{"compound": "amorphous multicomponent oxide with In, Ga and Zn cations in a mole ratio of 1:4:1", "system": "Zn atom (neighbours O at 1.94, 1.95, 2.26 and 2.36 Å; H at 1.58 Å; nearest metal Ga at 2.92 Å; 1.58 Å from the defect) at interstitial H (charge -1; as H on metal; nearest metals Zn at 1.6 Å, Ga at 1.8 Å, Ga at 2.7 Å, Ga at 3.4 Å and Ga at 3.4 Å)", "method": "r²SCAN", "remark": "not checked against measurements; a learned potential made the glass; usually not the lowest form at this charge; without the cell's charged background, about 0.2 eV higher per unit of positive charge; with the core hole its sign may differ", "Zn 1s binding energy shift in the initial-state approximation, relative to the Zn mean in the pristine film [eV]": 0.29, "initial-state chemical shift of the Zn 1s XPS binding energy from the same atom's defect-free value [eV]": -0.34}
{"compound": "MoSn2", "space_group": "P6_222, no. 180", "system": "crystal structure from r2SCAN", "method": "LAK", "Fermi velocity averaged over the Fermi surface [×10⁵ m/s]": 3.98}
{"compound": "CsCl-type RuAl Σ3 (112)[1-10] symmetric tilt boundary with Co replacing Al", "system": "solute coverage 1.15 atoms/nm²", "method": "LDA", "remark": "the functionals differ on the solute's moment", "μ(Co solute) [μ_B]": 0.00}
{"compound": "ZrF4(-111) in the β phase", "system": "reaction Zr* + F* + Hacac(g) → Zr(acac)* + HF(g) at a top Zr atom (originally bonded to 6 F), cell area 1.80 nm²", "method": "r2SCAN+rVV10", "remark": "not checked against measurements", "energy change on ligand uptake [eV]": -0.40}
{"compound": "amorphous Ga-Zn oxide (Ga:Zn = 1:1)", "system": "O atom (bonded to 3 Ga and 1 Zn; to 3 Ga without the defect; 3.33 Å from the defect) at an O vacancy holding one H (charge -1; as H on metal; the missing O was bonded to 3 Ga; nearest metals Ga at 1.8 Å, Ga at 1.9 Å, Ga at 2.3 Å, Zn at 3.1 Å and Zn at 3.2 Å)", "method": "r²SCAN", "remark": "such values missed their lab check; a learned potential made the glass; metals trap two of the electrons, and in HSE06 such forms are almost never as stable as charge +1", "¹⁷O quadrupole coupling constant (C_Q) [MHz]": -2.48, "asymmetry parameter η of the electric field gradient tensor": 0.73}
{"compound": "the gas-phase reaction WOF4 → WF4 + O", "method": "PBE0-D3(BJ)", "d_reactant(W-O), leaving ligand [Å]": 1.666, "overall Wiberg-Mayer bond order between the leaving ligand and the rest of the complex": 1.96, "relaxed force constant (1/compliance constant) of the scissile bond [N/m]": 1038, "Bader fragment charge of the leaving ligand before dissociation [e]": -0.80, "vertical bond dissociation energy, electronic energy only [kJ/mol]": 759}
{"compound": "amorphous multicomponent oxide with In, Ga and Zn cations in a mole ratio of 1:3:2", "system": "Zn atom (bonded to 4 O; 2.57 Å from the defect) at interstitial H (charge -1; as a hydroxyl; nearest metals Ga at 2.3 Å, Zn at 2.6 Å, Ga at 2.7 Å, Zn at 2.9 Å and Zn at 3.3 Å)", "method": "HSE06 on r2SCAN geometries", "remark": "such values missed their lab check; a learned potential made the glass; metals trap two of the electrons, and in HSE06 such forms are almost never as stable as charge +1", "C_Q(⁶⁷Zn) [MHz]": 14.2}
{"compound": "lanthanum-doped ZrO2, monoclinic P21/c polymorph, 6.25% cation-site substitution, 1.56% of O sites vacant as compensation", "system": "in-plane cell vectors of the polar phase's (001) plane scaled by -1% biaxial strain, own orientation of lowest energy, one special quasi-random Zr30La2O63 cell", "method": "r²SCAN", "remark": "not checked against measurements", "shortest axis of the pseudocubic unit cell [Å]": 5.048, "median of the three pseudocubic lattice parameters [Å]": 5.264, "pseudocubic long-axis length [Å]": 5.368}
{"compound": "homogeneous gas reaction in which YCl3 and Si2H6 swap ligands to yield YHCl2 and SiH3SiH2Cl", "method": "ωB97X-D3(BJ)", "change in entropy from reactants to products at 298 K and 1 bar [J/(mol K)]": 28.5, "zero-point vibrational energy contribution to the heat of reaction [kJ/mol]": -5.4}
{"compound": "a 2-atom Ag cluster on 4H-SiC(0001), with one H on each top Si atom", "system": "lowest form found, unreacted with the surface", "method": "rev-vdW-DF2", "remark": "the same calculation in r2SCAN+rVV10 missed its lab check", "energy released per atom when isolated adatoms aggregate into the cluster (positive if exothermic) [eV]": 0.87, "adatom detachment energy (one atom, final state an isolated adatom) [eV]": 1.73, "per-atom energy with the bulk metal as zero [eV]": 1.65, "average energy per atom needed to remove all atoms of the cluster from the surface to vacuum as free atoms [eV]": 1.12}
{"compound": "gas-phase reaction of Co(CO)2(NO) with H2O giving the oxidative-addition product CoH(OH)(CO)2(NO)", "method": "ωB97X-D3(BJ)", "remark": "spin-contaminated", "activation entropy at 298 K and 1 bar relative to the separated reactants on the singlet surface [J/(mol K)]": -142.6, "zero-point energy of the singlet transition state relative to the separated reactants [kJ/mol]": -3.6}
{"compound": "Si2N2O", "space_group": "Cmc2_1, no. 36", "system": "V_Si, spin state with total moment 1 μB for defect charge -1 and 0 μB for defect charge -2, metastable form of the defect at charge -2", "method": "DD-r2SCAN", "remark": "one charge is never the lowest (negative U); such barriers missed their lab check, and real ones can be far lower", "classical electron trapping barrier from configuration-coordinate potential energy curves, defect charge -1 before capture [eV]": 2.31, "electron capture barrier from Marcus theory (initial charge state -1) [eV]": 2.33, "activation barrier for capture of a hole at charge -2, Marcus model [eV]": 1.09}
{"compound": "gaseous CClBr2", "system": "name: dibromochloromethyl radical", "method": "ωB97M-V//ωB97X-D3(BJ)", "weight of C-centered 2p orbitals in the vertical-ionization hole orbital [%]": 46, "weight of Br-centered 4p orbitals in the vertical-ionization hole orbital [%]": 31, "weight of Cl-centered 3p orbitals in the vertical-ionization hole orbital [%]": 14, "fraction of the vertically ionized orbital outside the occupied free-atom shells [%]": 5, "r_rms of the orbital vacated on vertical ionisation [Å]": 1.8}
{"compound": "gas-phase reaction AlCp3 → AlCp2 + Cp", "method": "CCSD(T)//PBE0-D3(BJ)", "remark": "not checked against measurements", "bond dissociation energy at 298 K (as an enthalpy) [kJ/mol]": 269.5}
{"compound": "a-In-Zn-O (cation ratio In:Zn = 1:3)", "system": "Zn atom (neighbours O at 1.87, 1.97, 2.07 and 2.20 Å; nearest metal Zn at 2.70 Å; 2.6 Å from the defect) at an O vacancy (charge +2; the missing O was bonded to 1 In and 3 Zn; nearest metals Zn at 1.7 Å, In at 2.0 Å, Zn at 2.6 Å, Zn at 3.1 Å and Zn at 3.2 Å)", "method": "r2SCAN ΔSCF", "remark": "not checked against measurements; a learned potential made the glass; without the cell's charged background, about 0.2 eV higher per unit of positive charge", "ΔEB(Zn 2p) with respect to the pristine-film Zn average [eV]": 0.54}
{"compound": "zinc-blende Si0.5Ge0.5", "system": "V_Si–V_Ge, an ordered alloy, charge +1, spin 1/2, about Cs symmetry, nucleus: Si with 4 Ge at 2.39 to 2.43 Å, 3.92 Å from the atom with the most spin, mean of 2 alike", "method": "r2SCAN on HSE06 geometries", "remark": "the isotropic part lacks core polarization", "²⁹Si isotropic hyperfine coupling constant [MHz]": -14.4, "anisotropic ²⁹Si hyperfine constant b (A∥ = a + 2b) [MHz]": -1.26}